{"formula": "Sr2PtO3", "sg": "Immm", "xc": "r2SCAN + SOC", "remark": "The undoped crystal's own electrons and holes change the coefficient by 10 μV/K or more up to 10¹⁹ per cm³ at 600 K and up to 10²⁰ at 900 K, and the second set's often at heavier doping and lower temperature too. Those values, of which some even have their sign reversed, hang on the gap, and on giving electrons and holes the same relaxation time. r2SCAN usually makes a gap too narrow. HSE06 gives these bands a gap of 1.98 eV", "undoped conductivity over relaxation time (600 K) [×10¹⁸ per Ω m s]": 0.094, "undoped conductivity over relaxation time (900 K) [×10¹⁸ per Ω m s]": 1.1}
{"formula": "Cd₃HgTe₄", "sg": "P4̄m2, No. 115", "xc": "r2SCAN + SOC", "remark": "The undoped crystal's own electrons and holes change the coefficient by 10 μV/K or more up to 10¹⁸ per cm³ at 600 K and up to 10¹⁹ at 900 K, and the second set's often at heavier doping and lower temperature too. Those values, of which some even have their sign reversed, hang on the gap, and on giving electrons and holes the same relaxation time. r2SCAN usually makes a gap too narrow. HSE06 gives these bands a gap of 0.84 eV", "undoped conductivity over relaxation time (a, 300 K) [×10¹⁸ per Ω m s]": 8.6e-05, "undoped conductivity over relaxation time (a, 600 K) [×10¹⁸ per Ω m s]": 0.027, "undoped conductivity over relaxation time (a, 900 K) [×10¹⁸ per Ω m s]": 0.22, "undoped conductivity over relaxation time (c, 300 K) [×10¹⁸ per Ω m s]": 8.4e-05, "undoped conductivity over relaxation time (c, 600 K) [×10¹⁸ per Ω m s]": 0.026, "undoped conductivity over relaxation time (c, 900 K) [×10¹⁸ per Ω m s]": 0.21}